crystal & space group & system & functional & remark & log10 of the vacancies per host atom needed to trap half of the He (100 °C) & log10 of the vacancies per host atom needed to trap half of the He (400 °C) & log10 of the vacancies per host atom needed to trap half of the He (800 °C) \\
\hline
RuO2 & P42/mnm & He trapped at a vacancy of Ru & r2SCAN+rVV10 on rescaled r2SCAN geometries & not checked against measurements; run without spin, though r2SCAN would give the crystal moments & -21.1 & -11.9 & -7.6 \\
TiC & Fm-3m & He trapped at a vacancy of Ti & r2SCAN meta-GGA & not checked against measurements; the lone vacancy reconstructs, with host C displaced off the lattice sites & -43.8 & -24.1 & -15.0 \\
WC & P-6m2 & He trapped at a vacancy of W & PBEsol on rescaled r2SCAN geometries & not checked against measurements & -54.3 & -30.2 & -19.1 \\